formula & symmetry & case & theory & remark & result \\
\hline
RbBSe$_3$ & P2$_1$/c & B vacancy & DFT-HSE06 & further charges may be stable & charge-state transition level (+1/0) referenced to the VBM 0.68 eV; charge-state transition level (+1/0) under the CBM 1.82 eV; charge-state transition level (0/−1) referenced to the VBM 0.76 eV; charge-state transition level (0/−1) under the CBM 1.74 eV; charge-state transition level (−1/−2) referenced to the VBM 2.00 eV; charge-state transition level (−1/−2) under the CBM 0.50 eV \\
Cd2GeSiP4 & I-4 & Ge vacancy, in the growth that favours it most & r²SCAN with HSE06 band edges & - & formation energy in the -4 charge state with the Fermi level at the valence band maximum 8.82 eV \\
KNaSmTaO$_5$ & P4/nmm & - & r²SCAN with HSE06 band edges & only lower bounds & Fermi-level limit for hole doping measured upward from the top of the valence band 1.19 eV; n-type Fermi-level limit below the conduction band edge 0.25 eV \\
Na$_2$YbCdSb$_2$ (001) surface & Pmc2$_1$ & outermost layer half a layer of Na, subsurface Cd & r²SCAN+rVV10 & - & vacuum work function 3.56 eV \\
low quartz (silica) & - & substitutional Ge on the Si site & DFT-HSE06 & - & total magnetization for charge state q = 0 0 μ_B; total magnetization for charge state q = -1 1 μ_B \\
zinc-blende Ge$_{0.5}$Si$_{0.5}$ & F-43m & substitutional N on the Ge site & r²SCAN with HSE06 band edges & - & luminescence band width at 300 K for capture of a hole by the defect with charge -1 0.24 eV \\
4H-SiC & P63mc & Cl on C's site next to interstitial N & DFT-HSE06 & - & total magnetization for charge state q = 0 0 μ_B; total magnetization for charge state q = -1 1 μ_B \\
hcp hafnium (10-11) surface & - & outermost layer Hf, subsurface Hf & DFT-r2SCAN & - & half the trace of the surface stress tensor (tensile positive) 1.7 N/m \\